Relaxed structures from a DFT study of Sb on P's site at the P core of the 30° Shockley partial in InP (F-43m)

They can include metastable forms and reference structures, such as a clean host or a free molecule. Learned potentials proposed many of the starting structures, and made any amorphous part.

The defect in the dipole's cell (In288P287Sb), relaxed in r2SCAN:
576
Lattice="22.3452 -20.4671 0.9988 21.172 20.4671 -0.9253 0 0 16.707" pbc="T T T"
P 13.005 9.793 -0.405
In 27.54 7.197 -0.256
P 27.488 9.749 -0.256
In 15.434 10.633 -0.274
In 29.881 10.594 -0.34
P 17.902 6.403 -0.228
P 25.134 6.363 -0.196
In 20.321 7.235 -0.192
P 20.286 9.789 -0.206
In 22.699 10.632 -0.202
P 15.465 13.193 -0.248
P 22.698 13.188 -0.161
In 17.889 14.042 -0.171
In 25.104 14.039 -0.197
In 25.216 3.81 -0.136
P 17.961 16.599 -0.076
P 25.12 16.595 -0.113
In 20.382 17.471 -0.054
In 22.942 0.412 0.023
In 15.894 0.484 0.032
P 13.555 -0.416 0.141
In 28 -2.98 0.235
In 13.742 -2.947 0.277
P 30.529 -7.227 0.392
P 32.975 -3.741 0.369
In 11.175 -6.814 0.482
In 32.949 -6.32 0.484
Sb 11.268 -4.101 0.512
P 8.698 -7.337 0.622
In 6.332 -2.991 0.738
In 35.415 -2.929 0.85
P 6.387 -0.429 0.872
In 4.051 0.475 0.996
P 42.962 -0.439 1.102
In 40.568 0.424 1.169
P 4.404 3.009 1.248
P 35.62 -0.397 1.281
In 6.851 3.85 1.308
P 6.919 6.403 1.423
In 35.928 3.878 1.519
P 9.956 -0.594 1.636
P 35.972 6.429 1.56
In 9.359 7.212 1.618
P 11.894 2.931 1.718
P 33.522 3.123 1.69
In 31.146 7.275 1.705
P 31.131 9.821 1.732
In 11.795 10.676 1.665
In 14.305 3.835 1.844
P 14.245 6.391 1.764
P 28.76 6.379 1.828
P 16.653 9.79 1.825
In 26.308 10.625 1.841
In 28.827 3.82 1.889
P 21.525 6.379 1.904
In 16.671 7.233 1.852
In 23.937 7.223 1.894
P 23.9 9.78 1.884
In 19.074 10.635 1.882
P 19.09 13.192 1.921
P 26.303 13.183 1.877
In 21.504 14.046 1.937
P 31.264 -0.455 1.979
P 19.188 2.981 1.953
P 26.427 2.967 1.957
In 21.601 3.824 1.969
P 21.559 16.604 2.03
In 23.968 17.471 2.002
P 24.177 -0.442 2.11
In 12.241 0.419 2.145
In 19.356 0.431 2.135
In 26.578 0.413 2.072
P 16.957 -0.423 2.183
P 19.53 -17.483 2.299
In 21.935 -16.618 2.252
P 22.006 -14.06 2.336
In 24.42 -13.208 2.342
In 21.997 -6.392 2.34
P 21.936 -3.837 2.264
In 17.152 -2.977 2.321
In 24.348 -2.992 2.271
In 33.509 0.657 2.334
In 17.2 -13.195 2.399
P 17.203 -10.64 2.427
P 24.445 -10.649 2.372
In 19.61 -9.793 2.375
In 26.865 -9.804 2.418
P 19.585 -7.237 2.358
P 26.856 -7.246 2.385
In 14.753 -6.402 2.441
P 14.766 -3.839 2.428
P 29.234 -3.839 2.357
In 31.653 -2.952 2.394
In 29.278 -6.395 2.461
P 31.727 -10.681 2.562
In 12.391 -9.871 2.591
P 12.377 -7.328 2.641
P 34.163 -7.217 2.6
In 9.871 -3.026 2.602
In 7.533 -6.435 2.723
In 36.597 -6.399 2.829
P 7.499 -3.878 2.801
In 7.808 0.46 2.803
P 36.657 -3.841 2.92
In 39.102 -3.009 3.018
P 2.973 -0.436 3.105
P 39.372 -0.461 3.238
In 0.584 0.437 3.164
In 36.981 0.37 3.351
P 8.128 2.951 3.382
P 37.1 2.954 3.572
In 10.592 3.732 3.745
P 10.584 6.315 3.729
In 34.781 7.244 3.673
In 32.38 3.98 3.807
P 32.346 6.508 3.797
In 13.001 7.218 3.835
P 13.005 9.79 3.773
In 29.927 10.655 3.83
In 27.557 7.236 3.917
P 27.525 9.793 3.918
In 15.43 10.638 3.903
P 15.454 13.2 3.93
P 15.527 2.973 3.968
P 30.035 2.964 3.965
In 17.955 3.819 4.026
In 25.22 3.823 4.038
P 17.887 6.376 3.952
P 25.152 6.38 3.979
In 20.307 7.223 3.987
P 20.284 9.78 3.971
In 22.698 10.632 3.976
P 22.71 13.192 4.015
In 17.878 14.041 4.011
In 25.119 14.05 3.98
In 30.123 0.385 4.107
P 22.818 2.972 4.064
P 17.94 16.598 4.113
P 25.162 16.613 4.072
In 20.358 17.465 4.127
P 27.733 -0.453 4.198
P 20.588 -0.436 4.209
In 15.664 0.427 4.231
In 22.981 0.421 4.19
P 23.13 -17.472 4.338
In 25.548 -16.607 4.344
In 18.317 -16.63 4.397
P 25.628 -14.051 4.435
In 20.797 -13.208 4.43
P 23.209 -7.242 4.436
P 18.35 -3.842 4.399
P 25.568 -3.846 4.379
In 20.744 -2.986 4.354
In 27.986 -2.994 4.42
P 13.222 -0.429 4.366
P 18.39 -14.066 4.474
In 28.051 -13.202 4.504
P 20.813 -10.648 4.462
P 28.091 -10.641 4.518
In 16.007 -9.799 4.528
In 23.227 -9.799 4.457
P 15.976 -7.246 4.516
In 18.382 -6.397 4.451
In 25.628 -6.401 4.463
P 32.99 -3.73 4.543
In 13.477 -2.978 4.466
P 13.618 -10.685 4.644
In 30.519 -9.793 4.63
P 30.533 -7.221 4.569
In 11.11 -6.356 4.667
In 32.953 -6.312 4.659
P 11.056 -3.757 4.73
P 8.731 -7.256 4.8
In 6.394 -2.991 4.93
In 35.456 -2.972 5.021
P 6.734 -0.433 4.998
In 4.289 0.433 5.14
In 33.595 0.649 5.132
P 42.882 -0.443 5.293
In 40.492 0.427 5.372
P 4.442 2.988 5.415
P 35.842 -0.475 5.484
In 6.878 3.827 5.469
P 6.931 6.387 5.587
In 35.956 3.883 5.681
P 35.985 6.43 5.748
In 9.363 7.21 5.787
In 11.794 10.676 5.84
P 11.839 2.888 5.924
P 33.567 3.1 5.864
P 14.229 6.36 5.945
In 31.141 7.296 5.901
P 31.128 9.841 5.913
In 14.272 3.796 6.031
In 28.816 3.831 6.03
P 28.758 6.391 6
In 16.656 7.217 6.026
P 16.647 9.777 5.998
In 26.31 10.621 6.016
P 19.191 2.975 6.126
P 26.419 2.971 6.131
In 21.603 3.822 6.143
P 21.527 6.376 6.079
In 23.939 7.221 6.066
P 23.902 9.777 6.059
In 19.069 10.626 6.056
P 19.091 13.184 6.093
P 26.297 13.177 6.06
In 21.504 14.043 6.108
P 31.471 -0.383 6.182
P 21.559 16.602 6.198
In 23.964 17.48 6.167
P 16.969 -0.436 6.279
P 24.152 -0.445 6.303
In 19.364 0.425 6.267
In 26.542 0.417 6.273
In 21.921 -16.615 6.431
P 19.513 -17.481 6.476
P 22.001 -14.057 6.513
In 24.414 -13.197 6.521
P 24.447 -10.64 6.548
P 19.585 -7.238 6.545
In 21.997 -6.394 6.522
P 14.71 -3.856 6.527
P 21.939 -3.839 6.456
P 29.262 -3.815 6.53
In 17.104 -2.988 6.455
In 24.349 -2.993 6.456
In 17.21 -13.191 6.575
P 17.207 -10.636 6.613
In 19.615 -9.793 6.559
In 26.869 -9.794 6.598
P 26.867 -7.234 6.562
In 14.759 -6.412 6.603
In 29.291 -6.377 6.637
In 31.683 -2.907 6.57
In 12.101 0.404 6.564
P 31.728 -10.683 6.736
In 12.376 -9.827 6.704
P 12.36 -7.277 6.694
P 34.159 -7.218 6.777
In 7.524 -6.446 6.909
In 9.923 -3.099 6.941
In 36.593 -6.403 7.018
P 7.521 -3.899 7.003
P 36.643 -3.846 7.128
In 39.081 -2.996 7.207
P 3.002 -0.425 7.193
In 7.677 0.451 7.232
In 0.607 0.439 7.28
P 39.313 -0.445 7.462
In 36.921 0.445 7.606
P 8.088 2.97 7.582
P 9.928 -0.623 7.745
P 37.105 2.998 7.762
In 34.764 7.277 7.84
In 10.559 3.747 7.942
P 10.574 6.325 7.907
P 13.004 9.79 7.948
In 32.367 3.902 7.953
P 32.354 6.457 7.961
In 12.995 7.218 8.011
In 29.908 10.643 8.013
P 15.555 2.976 8.141
P 30 3.001 8.128
P 17.894 6.388 8.126
In 27.55 7.218 8.098
P 20.284 9.782 8.147
P 27.513 9.775 8.097
In 15.432 10.63 8.079
P 15.463 13.191 8.106
In 30.18 0.454 8.211
P 22.812 2.968 8.244
In 17.968 3.836 8.197
In 25.219 3.818 8.218
P 25.143 6.374 8.158
In 20.314 7.227 8.162
In 22.697 10.628 8.151
P 22.696 13.185 8.192
In 17.887 14.04 8.183
In 25.101 14.036 8.157
P 25.121 16.592 8.242
P 27.787 -0.434 8.344
P 17.955 16.597 8.278
In 20.373 17.471 8.299
P 20.536 -0.432 8.392
In 15.858 0.442 8.386
In 22.942 0.414 8.376
P 23.137 -17.473 8.504
In 25.558 -16.611 8.503
In 20.706 -2.984 8.523
P 13.521 -0.48 8.493
In 18.331 -16.62 8.582
P 25.631 -14.054 8.601
In 20.802 -13.206 8.61
P 20.823 -10.648 8.64
In 23.235 -9.797 8.636
P 23.219 -7.24 8.613
In 18.364 -6.39 8.628
In 25.637 -6.393 8.639
P 18.298 -3.832 8.558
P 25.587 -3.837 8.554
In 13.551 -3.037 8.643
In 28.004 -2.978 8.59
P 18.397 -14.06 8.653
In 28.058 -13.216 8.67
P 28.091 -10.652 8.692
In 15.987 -9.794 8.704
P 15.955 -7.237 8.699
P 30.529 -7.227 8.746
P 32.975 -3.742 8.723
P 13.577 -10.631 8.799
In 30.517 -9.799 8.805
In 11.179 -6.573 8.838
In 32.948 -6.321 8.838
P 11.231 -4.057 8.852
P 8.736 -7.281 8.976
In 6.337 -3.005 9.096
In 35.415 -2.93 9.204
P 6.391 -0.44 9.229
In 4.057 0.473 9.35
P 42.961 -0.439 9.456
In 40.567 0.424 9.522
P 35.62 -0.399 9.635
P 4.407 3.007 9.602
In 6.858 3.837 9.662
P 6.921 6.394 9.776
In 35.929 3.875 9.869
P 35.976 6.424 9.903
P 9.973 -0.632 9.987
P 33.523 3.123 10.042
In 9.359 7.209 9.971
In 11.794 10.674 10.018
P 11.892 2.923 10.071
P 14.243 6.384 10.117
In 31.148 7.286 10.056
P 31.131 9.833 10.085
In 14.302 3.827 10.196
In 28.828 3.826 10.241
P 28.763 6.387 10.18
In 16.668 7.229 10.204
In 23.937 7.223 10.246
P 16.652 9.786 10.178
P 23.904 9.78 10.237
In 19.072 10.632 10.234
In 26.312 10.627 10.193
P 26.303 13.184 10.23
P 31.264 -0.456 10.331
P 19.184 2.976 10.306
P 26.429 2.97 10.31
In 21.598 3.822 10.321
P 21.525 6.377 10.257
P 19.088 13.189 10.274
In 21.502 14.044 10.289
In 23.957 17.471 10.348
In 26.579 0.416 10.424
P 21.551 16.602 10.381
P 16.947 -0.426 10.537
P 24.178 -0.44 10.461
In 12.244 0.411 10.497
In 19.349 0.427 10.486
In 21.935 -16.618 10.606
P 21.94 -3.837 10.61
In 17.105 -2.979 10.65
In 24.351 -2.991 10.622
P 19.53 -17.483 10.653
P 22.006 -14.06 10.691
In 17.203 -13.195 10.75
In 24.42 -13.208 10.696
P 24.446 -10.649 10.727
In 19.613 -9.794 10.727
P 19.587 -7.239 10.709
P 26.857 -7.245 10.739
In 21.998 -6.392 10.692
P 29.235 -3.839 10.712
In 31.654 -2.952 10.748
In 33.509 0.656 10.686
P 17.206 -10.64 10.777
In 26.865 -9.803 10.771
In 14.753 -6.404 10.801
In 29.279 -6.395 10.815
P 14.711 -3.846 10.76
In 9.959 -3.101 10.814
P 31.726 -10.683 10.915
In 12.376 -9.823 10.918
P 12.357 -7.271 10.966
P 34.162 -7.218 10.954
In 7.53 -6.431 11.071
P 7.553 -3.879 11.132
In 36.596 -6.4 11.182
In 7.82 0.434 11.159
P 36.655 -3.842 11.275
In 39.1 -3.009 11.373
P 2.971 -0.437 11.456
In 0.583 0.438 11.516
P 39.371 -0.461 11.592
In 36.98 0.37 11.704
P 8.134 2.934 11.734
P 37.1 2.954 11.925
In 34.781 7.243 12.008
In 10.592 3.73 12.098
P 10.584 6.313 12.082
P 32.346 6.508 12.146
P 13.005 9.789 12.126
In 32.38 3.98 12.158
In 13 7.217 12.187
In 29.927 10.655 12.187
P 15.528 2.974 12.322
P 30.035 2.964 12.316
P 17.888 6.376 12.305
P 25.152 6.38 12.331
In 20.307 7.223 12.34
In 27.557 7.236 12.27
P 20.284 9.78 12.323
P 27.524 9.793 12.273
In 15.43 10.638 12.256
In 22.698 10.632 12.327
P 15.453 13.2 12.283
In 25.119 14.05 12.333
P 22.818 2.972 12.416
In 17.956 3.82 12.379
In 25.22 3.823 12.39
P 22.71 13.192 12.367
In 17.878 14.042 12.365
P 25.16 16.613 12.407
In 22.981 0.421 12.541
In 30.123 0.385 12.459
P 17.938 16.598 12.468
In 20.357 17.465 12.481
P 27.733 -0.453 12.55
P 20.588 -0.435 12.558
In 15.666 0.429 12.59
P 23.13 -17.472 12.692
In 18.317 -16.629 12.75
In 25.549 -16.608 12.696
P 18.345 -3.842 12.715
P 25.567 -3.846 12.731
In 20.74 -2.986 12.692
P 13.224 -0.428 12.724
P 18.39 -14.066 12.827
P 25.628 -14.052 12.789
In 20.796 -13.208 12.784
P 20.813 -10.648 12.816
In 23.227 -9.799 12.811
P 23.209 -7.242 12.789
In 18.381 -6.397 12.8
In 25.628 -6.4 12.816
In 13.477 -2.977 12.826
In 27.986 -2.994 12.773
In 28.051 -13.202 12.853
P 28.09 -10.642 12.871
In 16.008 -9.801 12.876
P 15.977 -7.248 12.872
P 30.533 -7.222 12.922
P 32.99 -3.73 12.897
P 13.618 -10.685 12.953
In 30.519 -9.794 12.984
In 11.11 -6.358 13.028
In 32.953 -6.313 13.013
P 11.055 -3.76 13.01
P 8.731 -7.256 13.15
In 6.393 -2.992 13.245
In 35.455 -2.972 13.375
P 6.734 -0.434 13.353
In 4.289 0.433 13.49
In 33.595 0.65 13.484
P 42.88 -0.442 13.646
In 40.491 0.428 13.726
P 35.841 -0.474 13.838
P 4.443 2.987 13.767
In 6.878 3.829 13.813
P 6.931 6.389 13.936
In 35.954 3.887 14.031
P 35.981 6.435 14.093
In 9.364 7.211 14.139
P 33.566 3.1 14.215
In 11.795 10.677 14.193
P 11.842 2.896 14.279
P 14.23 6.367 14.298
In 31.139 7.286 14.252
P 31.128 9.828 14.265
In 14.276 3.804 14.384
In 28.815 3.825 14.382
P 21.528 6.378 14.431
P 28.755 6.384 14.352
In 16.659 7.221 14.379
In 23.939 7.221 14.419
P 16.649 9.781 14.35
P 23.9 9.777 14.412
In 19.071 10.628 14.409
In 26.307 10.622 14.367
P 19.092 13.186 14.446
P 26.298 13.177 14.413
P 31.47 -0.384 14.534
P 19.196 2.98 14.479
P 26.417 2.967 14.483
In 21.607 3.824 14.496
In 21.506 14.045 14.461
P 21.565 16.604 14.548
In 23.972 17.481 14.512
P 16.978 -0.431 14.634
In 19.372 0.43 14.62
In 26.54 0.414 14.625
P 24.15 -0.446 14.655
P 19.512 -17.48 14.83
In 21.92 -16.614 14.784
P 21.932 -3.838 14.801
In 17.146 -2.985 14.786
In 24.344 -2.995 14.806
P 22 -14.056 14.867
In 17.208 -13.191 14.928
In 24.413 -13.197 14.873
P 24.446 -10.639 14.902
In 19.612 -9.792 14.911
P 19.583 -7.236 14.896
P 26.866 -7.234 14.915
In 21.995 -6.393 14.874
P 14.764 -3.857 14.852
P 29.261 -3.816 14.884
In 31.682 -2.907 14.924
In 12.105 0.413 14.918
P 17.204 -10.636 14.964
In 12.39 -9.879 15.03
In 26.868 -9.794 14.95
P 12.377 -7.338 15.017
In 14.76 -6.416 14.964
In 29.291 -6.378 14.991
P 31.729 -10.683 15.089
P 34.16 -7.217 15.131
In 9.845 -3.032 15.166
In 7.529 -6.446 15.258
P 7.479 -3.896 15.334
In 36.594 -6.402 15.372
P 36.644 -3.846 15.482
P 3.002 -0.424 15.543
In 39.082 -2.994 15.562
In 0.606 0.438 15.632
In 7.667 0.477 15.585
P 39.312 -0.443 15.816
P 8.083 2.991 15.934
In 36.919 0.449 15.959
P 9.918 -0.588 16.095
P 37.101 3.003 16.115
In 34.765 7.268 16.194
In 10.559 3.752 16.296
In 32.366 3.897 16.307
P 10.575 6.33 16.261
P 32.353 6.451 16.315
In 12.997 7.222 16.364
P 15.572 3.009 16.494
P 29.999 2.998 16.482
In 17.985 3.855 16.55
In 30.179 0.451 16.564
P 22.81 2.964 16.597
P 20.538 -0.432 16.746
P 27.785 -0.436 16.697
P 23.137 -17.473 16.856
In 18.329 -16.619 16.936
In 25.557 -16.61 16.854
P 18.307 -3.83 16.911
P 25.581 -3.838 16.906
In 20.713 -2.984 16.877
P 18.393 -14.059 17.007
P 25.631 -14.053 16.954
In 20.799 -13.204 16.964
In 28.058 -13.214 17.02
P 28.091 -10.651 17.044
P 20.819 -10.646 16.994
In 23.232 -9.796 16.99
P 23.216 -7.239 16.966
In 18.368 -6.387 16.981
In 25.634 -6.393 16.992
In 15.984 -9.8 17.058
P 15.96 -7.241 17.054
P 13.577 -10.643 17.153
In 30.517 -9.799 17.158
